Simulation summary

Crystal, Symmetry, Theory, Result, measured
BaRuO₄ (barium ruthenium oxide), P2₁, r2SCAN, density 5.34 g/cm³; energy above competing phases 7 meV/atom; cohesive energy 5.09 eV/atom, -
K₂HP₃O₉, P1, r2SCAN, density 2.11 g/cm³; energy above competing phases 30 meV/atom; cohesive energy 4.88 eV/atom, -
nickel monoboride, Pnma, PBE, density 7.11 g/cm³; energy above competing phases 8 meV/atom; cohesive energy 5.74 eV/atom; states at Fermi level 0.40 per eV per atom, "NiB (CrB type, Cmcm): density 7.13 g/cm³"
Sr₂NiRhO₆ (strontium nickel rhodium oxide), Fm3̄m, r2SCAN, density 6.05 g/cm³; energy above competing phases 60 meV/atom; cohesive energy 4.91 eV/atom, -